DFT results

Calculations on Rb₂PtF₄Cl₂ (I4/mmm) with PET-MAD-S 1.6 (machine-learned potential) yield an elastic constant C44 of 9.08 GPa, a Poisson's ratio (Hill average) of 0.272, a longitudinal speed of sound in a polycrystal of 2.670 km/s, a transverse speed of sound in a polycrystal of 1.494 km/s and an elastic Debye temperature of 181.2 K.
Calculations on Ba2ZnIn3 (Cm) with DFT-PBEsol yield a lowest optical phonon at the zone centre (negative if imaginary) of 58.26 cm⁻¹, an electron-phonon coupling constant λ of 0.445 and an electrons' mean free path at 300 K of 4.790 nm.